With LAK, we obtain for IrCo2Ni [P3m1] (+1% uniaxial strain along [1-100]) an average volume per atom of 12.6 Å^3/atom. With LAK, we obtain for Ti2CO [R-3m] (-1% biaxial strain in the (11-20) plane) an electronic density of states near the Fermi level (within about 0.2 eV) of 0.385 states/eV per atom. With DFT (PBE), we obtain for ReMoO6 [Cmmm] (+1.5% biaxial strain in the (100) plane, other dimensions held) a theoretical energy band gap of 0.00 eV. Experimentally, FePt (L1_0, P4/mmm) has a saturation moment per atom of 1.7 μB (approximate value, magnetometry). With DFT (PBEsol), we obtain for FePt [Pm-3m] (remark: not the ground state) a magnetization M of 1.70 Bohr magnetons per atom. Calculations on ordered Ga0.75Al0.25N [Pm] (at 10 GPa) with DFT (PBEsol) (remark: doubtful) yield a direction-averaged hole mass m_h (harmonic mean) of 0.610 m₀. Calculations on ordered SnTe0.5S0.5 [P4/mmm] (on the lattice of Pb2TeS) with DFT (PBEsol) yield a C44 of 15.63 GPa, a ν (Hill average) of 0.215, a longitudinal sound speed in the polycrystalline material of 3.626 km s⁻¹, an aggregate shear-wave velocity V_S of 2.184 km s⁻¹ and a θ_D from the mean sound velocity of 230.5 K. Calculations on Ba3ZnP2S [P4/mmm] with PET-MAD-S 1.6 (machine-learned potential) yield an enthalpy of formation of -1.47 eV atom⁻¹. With PBE+U, we obtain for NbMn3P4O16 [Pm] a unit cell dimension a of 5.060 angstrom, a unit cell dimension b of 6.125 angstrom, a length of lattice vector c of 10.13 angstrom and an angle between the a and c axes of the conventional cell of 91.30 °. Calculations on ordered CdSe0.25Te0.75 [R3m] with DFT (PBEsol) yield a theoretical energy band gap of 0.38 eV. With DFT (PBEsol), we obtain for rhombohedral KNbO3 [R3m] (-1% uniaxial strain along [11-20]) a conduction-band effective mass of 0.51 m₀. With PBE0@PBE, we obtain for Mg3Zn5SSe7 [Pm] (+1.5% biaxial strain in the (010) plane) a theoretical energy band gap of 3.12 eV. Calculations on TaNbCN [Pm] with DFT (r2SCAN) yield a unit cell dimension a of 5.705 angstrom, a unit cell dimension b of 3.262 angstrom, a length of lattice vector c of 5.852 angstrom, a density ρ of 9.146 g/cm³, a mean nearest-neighbour (NN) spacing of 2.034 angstrom and an angle between the a and c axes of the conventional cell of 90.77 °. With PET-MAD-S 1.6 (machine-learned potential), we obtain for Ta4MoC5 [R-3m] a lowest zone-centre optic mode frequency (negative when imaginary) of 71.66 cm⁻¹. With DFT (PBE), we obtain for BaCo2Bi2O [P4/mmm] (-1.5% biaxial strain in the (001) plane) an ε_zz (z normal to the (001) plane) of 2.086 %. Calculations on TiMoTe4 [P-6m2] (at 6 GPa) with rev-vdW-DF2 yield an average volume per atom of 23.5 Å^3/atom. With DFT (PBEsol), we obtain for CoNi4Cu5 [P-6m2] (+3% biaxial strain in the (0001) plane, other dimensions held) an electronic density of states near the Fermi level (within about 0.2 eV) of 0.971 states/eV per atom, a degree of spin polarisation around E_F of -26.42 %, a largest local spin magnetic moment μ_spin of 1.692 μB, an E(ε) − E(0) of 25.91 meV atom⁻¹ and an average in-plane normal stress (+ tensile, − compressive) of 12.02 GPa.